Computed values

r2SCAN+rVV10 run on In2Te5 in I4/m, at 300 K finished: phonon thermal conductivity in the a direction inside one 100 nm grain = 1.4 W/m·K, grain-interior phonon thermal conductivity parallel to b at 100 nm grain size = 1.4 W/m·K, lattice thermal conductivity κ_L of an individual 100 nm crystallite along the c axis = 2.0 W/m·K
r2SCAN+U run on CoSnTeO₆ in P-31c, at 600 K finished: phonon thermal conductivity in the a direction inside one 100 nm grain = 3.4 W/m·K, grain-interior phonon thermal conductivity parallel to b at 100 nm grain size = 3.4 W/m·K, lattice thermal conductivity κ_L of an individual 100 nm crystallite along the c axis = 2.6 W/m·K
r2SCAN+rVV10 run on TbAgTe₂ in P-42₁m, at 300 K finished: phonon thermal conductivity in the a direction inside one 100 nm grain = 0.89 W/m·K, grain-interior phonon thermal conductivity parallel to b at 100 nm grain size = 0.89 W/m·K, lattice thermal conductivity κ_L of an individual 100 nm crystallite along the c axis = 0.68 W/m·K
r2SCAN run on YbBi₂O₄Cl in P4/mmm, at 600 K finished: phonon thermal conductivity in the a direction inside one 100 nm grain = 4.2 W/m·K, grain-interior phonon thermal conductivity parallel to b at 100 nm grain size = 4.2 W/m·K, lattice thermal conductivity κ_L of an individual 100 nm crystallite along the c axis = 0.61 W/m·K
r2SCAN run on NaSrP3O9 in P-1, at 300 K finished: phonon thermal conductivity in the a direction inside one 100 nm grain = 2.3 W/m·K, grain-interior phonon thermal conductivity parallel to b at 100 nm grain size = 1.1 W/m·K, lattice thermal conductivity κ_L of an individual 100 nm crystallite along the c axis = 1.1 W/m·K
r2SCAN run on Cu₂MnSiSe₄ in Pmn2₁, at 300 K finished: phonon thermal conductivity in the a direction inside one 100 nm grain = 1.8 W/m·K, grain-interior phonon thermal conductivity parallel to b at 100 nm grain size = 1.4 W/m·K, lattice thermal conductivity κ_L of an individual 100 nm crystallite along the c axis = 1.8 W/m·K
r2SCAN+U run on CoMnSc2O6 in P21/c, at 600 K finished: phonon thermal conductivity in the a direction inside one 100 nm grain = 2.5 W/m·K, grain-interior phonon thermal conductivity parallel to b at 100 nm grain size = 2.6 W/m·K, lattice thermal conductivity κ_L of an individual 100 nm crystallite along the c axis = 2.2 W/m·K
r2SCAN+rVV10 run on Bi2Te3 in P-3m1, at 300 K finished: phonon thermal conductivity in the a direction inside one 100 nm grain = 1.8 W/m·K, grain-interior phonon thermal conductivity parallel to b at 100 nm grain size = 1.8 W/m·K, lattice thermal conductivity κ_L of an individual 100 nm crystallite along the c axis = 0.37 W/m·K
r2SCAN+rVV10 run on BaV₂O₂F₈ in P-1, at 300 K finished: phonon thermal conductivity in the a direction inside one 100 nm grain = 1.3 W/m·K, grain-interior phonon thermal conductivity parallel to b at 100 nm grain size = 1.6 W/m·K, lattice thermal conductivity κ_L of an individual 100 nm crystallite along the c axis = 1.3 W/m·K
r2SCAN run on Ca₆GaN₅ in P6₃/mcm, at 300 K finished: phonon thermal conductivity in the a direction inside one 100 nm grain = 3.0 W/m·K, grain-interior phonon thermal conductivity parallel to b at 100 nm grain size = 3.0 W/m·K, lattice thermal conductivity κ_L of an individual 100 nm crystallite along the c axis = 3.3 W/m·K
r2SCAN+U run on NiIn2GeO6 in R3, at 300 K finished: phonon thermal conductivity in the a direction inside one 100 nm grain = 5.9 W/m·K, grain-interior phonon thermal conductivity parallel to b at 100 nm grain size = 5.9 W/m·K, lattice thermal conductivity κ_L of an individual 100 nm crystallite along the c axis = 5.2 W/m·K
r2SCAN run on Sr2Sn3O8 in P63mc, at 300 K finished: phonon thermal conductivity in the a direction inside one 100 nm grain = 3.6 W/m·K, grain-interior phonon thermal conductivity parallel to b at 100 nm grain size = 3.6 W/m·K, lattice thermal conductivity κ_L of an individual 100 nm crystallite along the c axis = 2.5 W/m·K